Computed values

DFT (PBE) predicts that 4H-carborundum (P6_3mc, no. 186) (started as P63mc (form 1)) has a total energy with respect to the P3m1 structure of 0.39 meV/atom.
DFT (PBE) gives wurtzite SiGe (P63mc) (remark: doubtful: it includes the strain energy of another functional's geometry) a total energy with respect to the P3m1 structure of 12.27 meV/atom.